Calculated properties

GGA-PBEsol gives a substitutional Cl impurity at the O site (ClO) (6-fold site) in ordered SrHf₀.₅Zr₀.₅O₃ (I4/m, #87) (1 in 24) a substitution energy of 4.84 eV.
SevenNet-0 (machine-learned potential) predicts that S substituting for Cl in AgCl (R-3m) (under +2.4% of biaxial strain in the (111) plane, 1 in 16) (remark: doubtful: it relaxed to a cell whose proportions differ from the given one's by over 8%) has a substitution energy of 0.60 eV.
PBE+D3(BJ) predicts that a substitutional Te impurity at the S site (TeS) (next to 3 W) in ordered W₀.₅Mo₀.₅SSe (P3m1, #156) (1 in 8) has a substitution energy of 1.44 eV.
GGA-PBE gives a substitutional Mg dopant (MgHg) (11-fold site) in Hg (P6/mmm, #191) (1 in 27) (remark: doubtful: it includes the strain energy of another functional's geometry) a substitution energy of -0.17 eV.
PET-OMAD-S (machine-learned potential) gives a substitutional Pd impurity at the Cu site (PdCu) (site 1 of 2) in permingeatite (Cu₃SbSe₄) (1 in 12) a substitution energy of 0.33 eV.
r²SCAN predicts that a substitutional Hg impurity at the Ga site (HgGa) in ScCu₂GaO₄ (P3̄m1, #164) (1 in 4) has a substitution energy of 4.85 eV.
GGA-PBEsol gives a substitutional Ge impurity at the Si site (GeSi) in CaPd₂Si₂ (I4/mmm, #139) (1 in 10) a substitution energy of 0.25 eV.
PET-MAD-S 1.6 (machine-learned potential) predicts that a substitutional P impurity at the Ge site (PGe) (site 3 of 3) in SnSi₅Ge₆ (P31m, #157) (1 in 18) has a substitution energy of 0.13 eV.
PET-OMat-S+D3(BJ) (machine-learned potential) predicts that a substitutional Zn impurity at the Ag site (ZnAg) in Cu₃AgI₄ (P4̄3m, #215) (1 in 4) has a substitution energy of 0.54 eV.
GGA-PBEsol gives a substitutional B impurity at the C site (BC) (site 1 of 2) in ordered Si₁.₅Ge₀.₅C (P2₁, #4) (1 in 8) a substitution energy of 0.26 eV.
PET-OMat-S (machine-learned potential) predicts that Cl substituting for N (next to 4 Hf and 2 Zr) in HfZrN2 (P-1) (1 in 16) has a substitution energy of 4.30 eV.
PET-OMat-S (machine-learned potential) predicts that a substitutional Ni impurity at the Si site (NiSi) (site 3 of 3) in ordered Zr₀.₂₅Ti₀.₇₅Si (Cmc2₁, #36) (1 in 16) has a substitution energy of 0.65 eV.
GGA-PBE predicts that a substitutional As impurity at the P site (AsP) in NbP (I4₁md, #109) (under -2% of biaxial strain in the (001) plane, 1 in 18) (remark: doubtful) has a substitution energy of 0.93 eV.
GGA-PBEsol predicts that a substitutional Sn impurity at the Si site (SnSi) in MgSiO₃ (R32, #155) (1 in 8) (remark: doubtful: it includes the strain energy of another functional's geometry) has a substitution energy of 3.25 eV.
GGA-PBEsol predicts that a substitutional Sn impurity at the Ti site (SnTi) in Ti₂ZrN₃ (I4/mmm, #139) (1 in 10) has a substitution energy of 6.14 eV.
GGA-PBE predicts that a substitutional P impurity at the Se site (PSe) in Sn₃SeTe₂ (P3̄m1, #164) (under -0.75% of biaxial strain in the (0001) plane ({111} on the underlying cubic axes), 1 in 4) has a substitution energy of 0.95 eV.
GGA-PBEsol predicts that a substitutional Sn impurity at the As site (SnAs) (next to 1 Al and 3 Ga) in CuPt-ordered Ga₀.₅Al₀.₅As (1 in 14) has a substitution energy of 1.75 eV.
DFT-LDA predicts that a substitutional Pt impurity at the Ni site (PtNi) (site 2 of 2) in CoNi₃Si₈ (C2/m, #12) (1 in 9) has a substitution energy of 0.14 eV.
GGA-PBE gives a substitutional Hg impurity at the Al site (HgAl) (3-fold site) in Al₂NP (P3m1, #156) (under -0.5% of biaxial strain in the (0001) plane (on the ordered crystal's own axes), 1 in 18) (remark: doubtful: it includes the strain energy of another functional's geometry) a substitution energy of 1.94 eV.
MACE-MPA-0+D3(BJ) (machine-learned potential) predicts that a substitutional S impurity at the P site (SP) in ordered GaAs₀.₇₅P₀.₂₅ (P4̄3m, #215) (1 in 4) has a substitution energy of -0.29 eV.
DFT-LDA predicts that a substitutional Hg impurity at the Ga site (HgGa) (next to 4 S) in AgGaSeS (P4̄, #81) (1 in 8) (remark: doubtful: it includes the strain energy of another functional's geometry) has a substitution energy of 2.01 eV.
PET-OMat-S (machine-learned potential) gives a substitutional Ir impurity at the Pt site (IrPt) in LT-TiPtGe (1 in 8) a substitution energy of 0.32 eV.
PBE+D3(BJ) gives a substitutional Ge impurity at the Sb site (GeSb) in zinc-blende GaSb (F4̄3m, #216) (1 in 16) (remark: doubtful: it includes the strain energy of another functional's geometry) a substitution energy of 0.32 eV.
GGA-PBEsol gives a substitutional Sc impurity at the Hf site (ScHf) (site 2 of 3) in Hf₅Zr (P6̄m2, #187) (1 in 20) a substitution energy of -0.13 eV.